Simulation summary

| Formula | Space group | Case | Theory | Remark | Largest shift of a host atom [Å] |
|---|---|---|---|---|---|
| HfZrGe2O8 | C2 | neutral F interstitial, 24-atom cell | r²SCAN | - | 0.562 |
| Ni₂In₃ | P3̄m1 | neutral B interstitial, 30-atom supercell | GGA-PBE | - | 0.337 |
| Cd₂HgS₃ | I4̄m2 | neutral Hg self-interstitial, +1% biaxial strain in the (001) plane, 30-atom supercell | GGA-PBEsol | - | 1.173 |
| Hf₂S₃Se | P3m1 | neutral Hf self-interstitial, 24-atom supercell | PBE+D3(BJ) | - | 0.153 |
| Ta2N | P-31m | neutral H interstitial, 27-atom cell | GGA-PBEsol | - | 0.021 |
| In2AlGaN4 | Pm | neutral N interstitial, 32-atom cell | GGA-PBE | - | 0.623 |
| InGa₂AlSb₄ | R3m | neutral In self-interstitial, 32-atom supercell | GGA-PBEsol | - | 2.649 |
| beta-Ga₂Se₃ | Cc | neutral H interstitial, 30-atom supercell | GGA-PBE | - | 0.191 |
| Sc₂InGaO₆ | R3 | neutral Cu interstitial, 40-atom supercell | GGA-PBEsol | - | 0.322 |
| CoV₂O₆ | C2/m | neutral O vacancy (site 2 of 3), 27-atom supercell | GGA-PBEsol | - | 0.561 |
| rock salt RbBr | Fm3̄m | neutral Li interstitial, 32-atom supercell | r²SCAN | - | 0.435 |
| TaPtSe₄ | P3̄m1 | neutral Ta self-interstitial, 24-atom supercell | rev-vdW-DF2 | - | 0.408 |
| W₂Mo₂S₃Se₅ | Pm | neutral Cu interstitial, 24-atom supercell | PBE+D3(BJ) | - | 0.170 |
| HfTiMo₂Si₄ | Pm | neutral antisite Hf on the Ti sublattice, 32-atom supercell | r²SCAN | doubtful: the cells may differ in a second way, such as a distortion that only some of them made, so their differences needn't come from the stated change | 0.271 |
| In₄TeSe₂S | R3m | neutral In self-interstitial, 32-atom supercell | PBE+D3(BJ) | - | 0.531 |
| GeSiC₂ | P6₃mc | neutral O interstitial, 32-atom supercell | GGA-PBEsol | - | 0.395 |
| Mo₂SSeTe₂ | P3m1 | neutral Cu interstitial, 24-atom supercell | PBE+D3(BJ) | - | 0.098 |
| Ge₃C₂S₂ | P3 | neutral C self-interstitial, 28-atom supercell | GGA-PBEsol | doubtful: the cells may differ in a second way, such as a distortion that only some of them made, so their differences needn't come from the stated change | 1.342 |
| SrCaRu₂O₆ | Amm2 | neutral O vacancy (site 4 of 4), 30-atom supercell | GGA-PBEsol | - | 0.149 |
| 2H-SiC | P6₃mc | neutral C self-interstitial, 36-atom supercell | GGA-PBEsol | - | 0.633 |
| Nb₂Se₃ | P1̄ | neutral Se self-interstitial, 30-atom supercell | GGA-PBE | - | 1.013 |
| Hf₂SSe₂Te | P3m1 | neutral Te self-interstitial, 24-atom supercell | r2SCAN+D3(BJ) | - | 1.387 |
| hexagonal Ge₂Sb₂Te₅ | - | neutral Ge self-interstitial, 36-atom supercell | rVV10 | - | 0.310 |
| Nb3CN2 | P-6m2 | neutral B interstitial, 24-atom cell | GGA-PBE | - | 0.065 |